Computed values

1. trigonal CoBaO$_2$ (P3$_1$21), (10$\bar{1}$0) face, film 6.6 angstroms in thickness: HSE net magnetization 0.75 μB/atom
2. Co4CuGa5 (P4/mmm): r²SCAN+rVV10 net magnetization 0.20 μB/atom
3. rhombohedral Ni$_2$CoRu (R$\bar{3}$m), (10$\bar{1}$0) face, film 5.9 angstroms in thickness: GGA-PBEsol net magnetization 0.76 μB/atom
4. tetragonal Fe$_2$NaSb$_2$ (I4/mmm), (100) face, film 3.5 angstroms in thickness: GGA-PBEsol net magnetization 1.00 μB/atom
5. trigonal BiMnCsCl$_6$ (P312), (11$\bar{2}$0) face, film 13.7 angstroms in thickness: AM05 net magnetization 0.56 μB/atom
6. rhombohedral Ru$_3$ZrBa$_4$O$_{12}$ (R$\bar{3}$m): r²SCAN net magnetization 0.20 μB/atom
7. Mn3Ge2 (R-3m): SCAN+rVV10 net magnetization 1.59 μB/atom
8. Co2Pt3NiAu2 (P-1): r²SCAN net magnetization 0.69 μB/atom
9. triclinic CoSb$_2$O$_3$Br$_2$ (P$\bar{1}$): rVV10 (remark: not the ground state) net magnetization 0.38 μB/atom
10. monoclinic VH$_4$O$_2$ICl (Cm): PBEsol+SOC (remark: not the ground state) net magnetization 0.33 μB/atom
11. orthorhombic Fe$_2$P (Pnma): r²SCAN (remark: doubtful: it relaxed to a cell whose proportions differ from the given one's by over 8%) net magnetization 1.02 μB/atom [experimental value: Fe2P (hexagonal, P-62m): saturation moment per atom = 0.98 μB]
12. triclinic CrSr$_2$BaF$_8$ (P$\bar{1}$): PBEsol+SOC net magnetization 0.33 μB/atom